SnNb2O6 [C2/c], -3.6% uniaxial strain along [100] by DFT (r2SCAN) → total energy per atom referenced to zero strain 7.768 meV atom⁻¹, uniaxial stress (tension positive) -5.276 GPa
Ca3MgSr2Ba6 [Imm2, No. 44], +1.5% strain along the [100] axis, no transverse cell relaxation by PET-MAD-S 1.6 (machine-learned potential) → total energy per atom referenced to zero strain 0.739 meV atom⁻¹, uniaxial stress (tension positive) 0.307 GPa
MgCdO2 [R3m], +3.6% biaxial strain in the (0001) plane by DFT-PBEsol → total energy per atom referenced to zero strain 17.26 meV atom⁻¹, average of the two in-plane principal stresses (tension taken as positive) 5.484 GPa
Ta2ScLaO8 [C2, No. 5], -3% (100) biaxial strain, out-of-plane dimension fixed by r2SCAN+SOC → total energy per atom referenced to zero strain 28.89 meV atom⁻¹, average of the two in-plane principal stresses (tension taken as positive) -13.31 GPa
SnMgP2O8 [C2/m, No. 12], -1.5% (100) biaxial strain, out-of-plane dimension fixed by SevenNet-0 (machine-learned potential) → total energy per atom referenced to zero strain 3.698 meV atom⁻¹, average of the two in-plane principal stresses (tension taken as positive) -3.453 GPa
zirconium triselenide [P21/m, No. 11], ε_[010] = +1%, uniaxial by r2SCAN+D3(BJ) → total energy per atom referenced to zero strain 0.915 meV atom⁻¹, uniaxial stress (tension positive) 1.215 GPa
AlGaBeSe4 [I-4, No. 82], +1.6% (001) biaxial strain, out-of-plane dimension fixed by r2SCAN+D3(BJ) → total energy per atom referenced to zero strain 4.184 meV atom⁻¹, average of the two in-plane principal stresses (tension taken as positive) 1.834 GPa
ZnMg3SeTe3 [Cm, No. 8], biaxial ε∥ = +1.5%, (100) plane by PET-OMAD-S (machine-learned potential) → total energy per atom referenced to zero strain 2.930 meV atom⁻¹, average of the two in-plane principal stresses (tension taken as positive) 1.017 GPa
GaAgMg2Se4 [I-42m, No. 121], [100]–[001] shear strain: +1.12% by SevenNet-0+D3(BJ) (machine-learned potential) → total energy per atom referenced to zero strain 0.201 meV atom⁻¹, shear stress component 0.226 GPa
GeSe2O6 [P21/c, No. 14], biaxial ε∥ = -1%, (100) plane by MACE-MPA-0+D3(BJ) (machine-learned potential) (remark: doubtful: it relaxed to a cell whose proportions differ from the given one's by over 8%) → total energy per atom referenced to zero strain 0.702 meV atom⁻¹, average of the two in-plane principal stresses (tension taken as positive) -0.822 GPa
β-beryllium monoxide, biaxial ε∥ = -1%, (110) plane by DFT (r2SCAN) → total energy per atom referenced to zero strain 2.475 meV atom⁻¹, average of the two in-plane principal stresses (tension taken as positive) -5.122 GPa
Zn2CdS2Se [C222, No. 21], biaxial ε∥ = +1%, (001) plane by PET-MAD-S 1.6 (machine-learned potential) → total energy per atom referenced to zero strain 1.360 meV atom⁻¹, average of the two in-plane principal stresses (tension taken as positive) 1.080 GPa